Calculated properties

Task: estimate the r2SCAN meta-GGA result for the ReSb/a-SiO<sub>2</sub> interface (remark: a learned potential made the glass).
Answer: effective work function (EWF) 4.43 eV, vacuum work function of the separated metal slab 4.42 eV and unrelaxed W<sub>sep</sub> 0.039 J/m2

Q: What does r2SCAN meta-GGA give for the AlSc/a-SiO<sub>2</sub> interface (remark: a learned potential made the glass)?
A: The effective work function (EWF) is 3.58 eV, the vacuum work function of the separated metal slab is 3.05 eV and the unrelaxed W<sub>sep</sub> is 2.64 J/m2.

Task: estimate the r2SCAN meta-GGA result for PdZr on amorphous Al2O3 (remark: a learned potential made the glass; this method failed a lab check: effective work function on HfO₂).
Answer: effective work function (EWF) 3.95 eV

Q: What does r2SCAN meta-GGA give for Os3Mn on amorphous Al2O3 (remark: a learned potential made the glass; this method failed a lab check: effective work function on HfO₂)?
A: The effective work function (EWF) is 4.54 eV.

Q: What does r2SCAN meta-GGA give for the Zr<sub>3</sub>Pt/a-SiO<sub>2</sub> interface (remark: a learned potential made the glass)?
A: The effective work function (EWF) is 3.68 eV, the vacuum work function of the separated metal slab is 3.29 eV and the unrelaxed W<sub>sep</sub> is 2.98 J/m2.

Q: What does r2SCAN meta-GGA give for the Ga<sub>3</sub>W/a-Al<sub>2</sub>O<sub>3</sub> interface (remark: a learned potential made the glass; this method failed a lab check: effective work function on HfO₂)?
A: The effective work function (EWF) is 4.03 eV.